First-principles data

GGA-PBE gives Zr2NbN3 in I4/mmm (uniaxially strained by +0.5% along [001]) a cell length a of 3.202 angstrom, a unit-cell edge length c of 13.73 angstrom, a mass density of 7.489 g cm⁻³, an average nearest-neighbor distance of 2.238 angstrom, a minimum distance from Nb to its nearest neighbors of 2.264 angstrom and a longest Nb bond length in the first coordination shell of 2.307 angstrom.
PBE+D3(BJ) predicts that TiIrBr6 in C2/c has a cell volume per atom of 26.5 Å³ per atom.
GGA-PBEsol predicts that Ba2TiSnO6 in P4/mmm (+0.75% uniaxial strain along [100]) has a strain energy of 0.502 meV atom⁻¹ and a uniaxial tensile stress (negative in compression) of 1.770 GPa.
PBE+D3(BJ) gives PbHgSe2 in P-6m2 (at 1 GPa) a (V − V0)/V0 of -3.330 %.
GGA-PBE predicts that Al4P2AsSb in Pmm2 (under an applied pressure of 6 GPa) (remark: without LO-TO splitting) has a highest phonon wavenumber at q = 0 (without LO–TO splitting) of 434 cm⁻¹.
GGA-PBE predicts that a 2D form of HgZnBr4 (lattice fixed to that of CdZnBr4) has a computed band-gap energy of 1.97 eV.
MACE-MPA-0 (machine-learned potential) gives AuAgIn3 in C2 a lowest optical phonon frequency at Γ (imaginary shown as negative) of 33.36 cm⁻¹.
r²SCAN predicts that In3Ga2AlP6 in Cm has a cell volume per atom of 23.0 Å³ per atom.